Na$_2$KCsI$_4$ (#10) | r2SCAN+rVV10 | energy above the ground-state hull: 42 meV per atom | atomisation energy per atom: 2.79 eV/atom | crystal density: 3.70 g/cc | SOC-corrected formation energy: -1.554 eV/atom
PbRhCe (#189) | r2SCAN | main component V$_{zz}$ of the EFG tensor at Pb: -13.4 ×10²¹ V/m² | Pb quadrupolar asymmetry parameter η$_Q$: 0.83